Computed values

## Pd4Ni2Ge3 (Amm2), Li substituting for Pd (site 3 of 3), 6.25% Li
r2SCAN meta-GGA results
D(E) averaged from about 0.4 eV below to about 0.4 eV above E_F: 0.247 states/eV per atom

## TaWMo2 (Fm-3m)
DFT (PBE) results
D(E) averaged from about 0.4 eV below to about 0.4 eV above E_F: 0.493 states/eV per atom

## PdIrCo3 (P2/m)
RPBE results
D(E) averaged from about 0.4 eV below to about 0.4 eV above E_F: 1.116 states/eV per atom
spin polarisation in the vicinity of the Fermi level: -47.23 %
largest on-site spin moment: 1.935 μB

## AgCuAs2Te2 (Pmn21), substitutional P on the Te site (P_Te) (next to 3 Ag and 1 As), 1 out of 8
AM05 results
D(E) averaged from about 0.4 eV below to about 0.4 eV above E_F: 0.252 states/eV per atom

## Al2AsN (P4/mmm)
DFT (PBE) results
remark: doubtful
D(E) averaged from about 0.4 eV below to about 0.4 eV above E_F: 0.158 states/eV per atom

## Mg3Cu2Ag3 (C222)
DFT (PBE) results
D(E) averaged from about 0.4 eV below to about 0.4 eV above E_F: 0.280 states/eV per atom

## CaF2-type CoSi2
DFT (PBE) results
D(E) averaged from about 0.4 eV below to about 0.4 eV above E_F: 0.352 states/eV per atom

## NbMoAs2 (P-3m1)
DFT (PBEsol) results
D(E) averaged from about 0.4 eV below to about 0.4 eV above E_F: 0.468 states/eV per atom